Computed values

- AlGaTaSc (Pmm2, #25): GGA-PBEsol density of electronic states g(E) within roughly 0.2 eV on either side of the Fermi level 0.643 states/eV per atom, mean Fermi speed 3.901 10⁵ m/s, Hill-averaged shear modulus GH 66.34 GPa, VRH Young's modulus 167.8 GPa, Poisson's ratio (Voigt–Reuss–Hill average) 0.264, polycrystalline P-wave velocity 5.139 km/s
- MoP(11-20) surface (P-6m2, #187), 8.0 Å slab: WC density of electronic states g(E) within roughly 0.2 eV on either side of the Fermi level 0.887 states/eV per atom
- Cu3Co (Cmcm, #63): r²SCAN density of electronic states g(E) within roughly 0.2 eV on either side of the Fermi level 0.635 states/eV per atom, spin polarisation of the electronic states near the Fermi level -54.90 %, largest atomic spin magnetic moment 1.869 Bohr magnetons
- NbSiC2 (P63mc), (10-10) surface, 11.0 Å film: DFT-LDA density of electronic states g(E) within roughly 0.2 eV on either side of the Fermi level 0.348 states/eV per atom
- PdNiZn2 (Pmmm), (110) surface, 6.5 Å film: GGA-PBE density of electronic states g(E) within roughly 0.2 eV on either side of the Fermi level 0.391 states/eV per atom
- GaBSb2(11-20) surface (P3m1, #156), 6.0 Å slab: optB88-vdW (remark: doubtful) density of electronic states g(E) within roughly 0.2 eV on either side of the Fermi level 0.205 states/eV per atom
- SnTiSe2Te2 (Pm, #6): r²SCAN+rVV10 (remark: doubtful) density of electronic states g(E) within roughly 0.2 eV on either side of the Fermi level 0.255 states/eV per atom
- ZnPtCa2(010) surface (Amm2, #38), 8.5 Å slab: BLYP density of electronic states g(E) within roughly 0.2 eV on either side of the Fermi level 0.521 states/eV per atom
- AlRu2Nb(110) surface (P4/mmm, #123), 8.8 Å slab: GGA-PBE (remark: doubtful) density of electronic states g(E) within roughly 0.2 eV on either side of the Fermi level 0.571 states/eV per atom
- TiNb2HfC4(010) surface (C2/m, #12), 7.9 Å slab: optB88-vdW density of electronic states g(E) within roughly 0.2 eV on either side of the Fermi level 0.331 states/eV per atom
- CoAg (P-6m2), (11-20) surface, 5.4 Å film: GGA-PBE density of electronic states g(E) within roughly 0.2 eV on either side of the Fermi level 1.241 states/eV per atom, spin polarisation of the electronic states near the Fermi level -75.88 %, largest atomic spin magnetic moment 1.825 Bohr magnetons
- PtSeTe (P-3m1), (11-20) surface, 7.8 Å film: GGA-PBE density of electronic states g(E) within roughly 0.2 eV on either side of the Fermi level 0.580 states/eV per atom
- auricupride (Cu3Au), (111) surface, 8.6 Å slab: rSCAN density of electronic states g(E) within roughly 0.2 eV on either side of the Fermi level 0.292 states/eV per atom
- Ru2NbTi (P4/mmm, #123): GGA-PBE density of electronic states g(E) within roughly 0.2 eV on either side of the Fermi level 0.750 states/eV per atom, mean Fermi speed 3.543 10⁵ m/s
- CoFe (R-3m), (11-20) surface, 7.6 Å film: GGA-PBE density of electronic states g(E) within roughly 0.2 eV on either side of the Fermi level 1.228 states/eV per atom, spin polarisation of the electronic states near the Fermi level -64.31 %, largest atomic spin magnetic moment 2.925 Bohr magnetons
- Ta2TiC3 (Immm), (001) surface, 18.8 Å film: GGA-PBE density of electronic states g(E) within roughly 0.2 eV on either side of the Fermi level 0.322 states/eV per atom
- NiAg2Cu2Al5 (Cm): GGA-PBEsol density of electronic states g(E) within roughly 0.2 eV on either side of the Fermi level 0.245 states/eV per atom
- AlSrGe(11-20) surface (P-6m2, #187), 6.4 Å slab: PBEsol+SOC (remark: doubtful) density of electronic states g(E) within roughly 0.2 eV on either side of the Fermi level 0.390 states/eV per atom
- GaCu2Sr(11-20) surface (R-3m, #166), 6.4 Å slab: PBE+D3(BJ) density of electronic states g(E) within roughly 0.2 eV on either side of the Fermi level 0.634 states/eV per atom
- Ti2FeS4(001) surface (C2/m, #12), 15.2 Å slab: AM05 (remark: doubtful) density of electronic states g(E) within roughly 0.2 eV on either side of the Fermi level 0.491 states/eV per atom
- Ni2MnGa (I4/mmm), (100) surface, 5.6 Å film: GGA-PBEsol density of electronic states g(E) within roughly 0.2 eV on either side of the Fermi level 0.673 states/eV per atom, spin polarisation of the electronic states near the Fermi level -29.57 %, largest atomic spin magnetic moment 3.660 Bohr magnetons
- VTaSnS6 (P312, #149), 2D sheet, 2 layers thick: DFT-LDA density of electronic states g(E) within roughly 0.2 eV on either side of the Fermi level 0.479 states/eV per atom, spin polarisation of the electronic states near the Fermi level 56.44 %, largest atomic spin magnetic moment 0.879 Bohr magnetons
- FeNi3(100) surface (I4/mmm, #139), 3.5 Å slab: GGA-PBE density of electronic states g(E) within roughly 0.2 eV on either side of the Fermi level 1.300 states/eV per atom, spin polarisation of the electronic states near the Fermi level -65.56 %, largest atomic spin magnetic moment 3.011 Bohr magnetons
- TaTiGe2Si2(110) surface (F222, #22), 4.2 Å slab: GGA-PBEsol density of electronic states g(E) within roughly 0.2 eV on either side of the Fermi level 0.598 states/eV per atom